We ran r2SCAN+rVV10 on the dialuminum trisulfide (10-10) surface [P31c] and found that its specific surface energy is 0.78 J/m².
We ran DFT-r2SCAN on the (100) surface of BeGaAlGeN4 [Pc] and found that its specific surface energy is 2.15 J/m².
We ran DFT-r2SCAN on the (100) surface of Gd3TaO4N2 [Cmc21] and found that its specific surface energy is 1.07 J/m².
We ran DFT-r2SCAN on Al4Ag3Ta4C2 [Pm] and found that its density is 9.84 g/cm3, its decomposition energy ΔEd (compound minus competing phases) is 47 meV/atom, its crystal binding energy relative to isolated atoms is 5.76 eV per atom and its total density of states (TDOS) at EF is 0.29 per eV per atom.
When VBeLiO4 [I-4] is calculated with r2SCAN, harmonic, the lowest zone-center optical phonon frequency from r2SCAN (imaginary modes shown as negative) is 228 cm^-1, the maximum Γ-point phonon frequency ω_max (r²SCAN, no non-analytic term correction) is 890 cm^-1, the lowest r2SCAN phonon frequency at zone-boundary points q = G/2 (negative if imaginary) is 83 cm^-1, the largest imaginary phonon frequency (r2SCAN, given as negative, 0 if none) is 0 cm^-1, the phonon cutoff frequency from r2SCAN is 986 cm^-1 and the average phonon frequency (r2SCAN) is 470 cm^-1.
When WMg2Sr4TeO12 [P-1] is calculated with r2SCAN+rVV10, the density is 6.11 g/cm3, the decomposition energy ΔEd (compound minus competing phases) is -1 meV/atom and the crystal binding energy relative to isolated atoms is 5.67 eV per atom.
We ran r2SCAN+rVV10 on Ta2SrSe4 [Pbcm] (elements: metals) and found that its lowest antisite pair formation energy is 6.66 eV.
We ran DFT-r2SCAN on Au7Cu11Si2 [C2/m] and found that its heat of formation is -0.03 eV per atom.
When WMgNaN3 [Pca2_1] is calculated with DFT-r2SCAN, the heat of formation is -0.80 eV per atom.
When Ba8Sb5I [I-4] is calculated with r2SCAN+rVV10, the density is 5.29 g/cm3, the decomposition energy ΔEd (compound minus competing phases) is -46 meV/atom and the crystal binding energy relative to isolated atoms is 3.83 eV per atom.
We ran DFT-r2SCAN on Al12Si [Im-3] and found that its heat of formation is 0.13 eV per atom.
We ran DFT-r2SCAN on the tungsten silicide (13-1) surface [C2/c] and found that its specific surface energy is 2.09 J/m².